La3N4H3 (I4mm) by DFT-r2SCAN → total magnetic moment per atom 0.0 Bohr magnetons per atom
WSeS (P321) by optB86b-vdW → total magnetic moment per atom 0.0 Bohr magnetons per atom
Sc2Al2C3 (R-3m) by DFT-HSE06 → total magnetic moment per atom 0.0 Bohr magnetons per atom
CsO2Sc (Pbca) by DFT-r2SCAN → total magnetic moment per atom 0.0 Bohr magnetons per atom
Cd2InMg5Te8Tl (P21/m) by DFT-r2SCAN → total magnetic moment per atom 0.0 Bohr magnetons per atom
AlPt6Si2 (P-62m) by DFT-r2SCAN → total magnetic moment per atom 0.0 Bohr magnetons per atom
C3Hf4Sb2 (P-3m1) by r²SCAN+rVV10 → total magnetic moment per atom 0.0 Bohr magnetons per atom
N2SiSr (P21/c) by DFT-r2SCAN → total magnetic moment per atom 0.0 Bohr magnetons per atom
Ac2LaN6V2 (C2/m) by DFT-r2SCAN → total magnetic moment per atom 0.0 Bohr magnetons per atom
Ag12O16P3Ru (F222) by DFT-r2SCAN → total magnetic moment per atom 0.1 Bohr magnetons per atom
AgClS4Zn4 (P213) by r²SCAN+rVV10 → total magnetic moment per atom 0.0 Bohr magnetons per atom
BaPbS2 (Amm2) by r²SCAN+rVV10 → total magnetic moment per atom 0.0 Bohr magnetons per atom